[MACE-MPA-0 (machine-learned potential)] ZrNiSi4 (P2/c): lowest optical phonon at the zone centre (negative if imaginary) = -76.82 cm⁻¹
[MACE-MPA-0 (machine-learned potential)] tetragonal Li2CdSiS4 (#82): lowest optical phonon at the zone centre (negative if imaginary) = 86.41 cm⁻¹